DFT (PBEsol) run on Ti6CoNi5 (space group C2/m) finished: volume per atom = 13.3 Å^3/atom